Computed values

- CuMg2GaS4 (Pc): r2SCAN+rVV10 E_f -1.16 eV/atom